optB88-vdW//rev-vdW-DF2 gives IrF6 on NH/Ir(211) at a precoverage of 7.3 NH/nm² (supercell area of 1.09 nm²) (remark: the same calculation in rev-vdW-DF2 missed its lab check on clean surfaces; includes a transfer of charge that depends on the cell, and is probably overstated) a ΔE_ads (negative for stable adsorption) of -3.41 eV.

rev-vdW-DF2 gives SiCl3N(C(CH3)(NCH3))(CH3) adsorbed on the mixed Co/Si-terminated CoSi2(110) surface (remark: a lower, chelated state may have been missed) a ΔZPE of adsorption of 0.04 eV, a Bader charge on the adsorbate (net) of 0.01 e, a work-function difference between the surface with and without the adsorbate, one adsorbate per 1.62 nm² of -0.82 eV and a maximum harmonic vibrational wavenumber of the adsorbate of 3033 cm-1.

r2SCAN+rVV10 predicts that the band of the antisymmetric W-F stretch of F bonded to W (mixed with the W-O stretch of OH bonded to Ga and W; the lower in wavenumber of 2 such; one mode per cell) at the reacting site after the step O-WF5* + H2O → O-WF4(OH)* + HF (earlier: WF6 binds at O-H and loses F as HF) on amorphous InGaZnO4 with 6.9 OH per nm² (1.2 nm² cell) (remark: such values missed their lab check in r2SCAN+rVV10; one small patch, and a learned potential made the glass; the product may have lower forms) has an ω_harm of 477 cm-1 and an ω_harm (D in place of H) of 462 cm-1.

PBEsol on rescaled r2SCAN geometries gives the bound F–vacancy pair, with the vacancy on the Ti site, in RuTi in #221 (F adjacent to 1 Ru and 4 Ti, one Ru_Ti antisite formed by Ru vacating its own site, E_f(vacancy) included, F source: HF (releasing H2), reference state for removed Ti: pure element) (remark: not checked against measurements) a solution energy without ZPE correction of 5.00 eV and an E_sol incl. r2SCAN ZPE of 4.94 eV.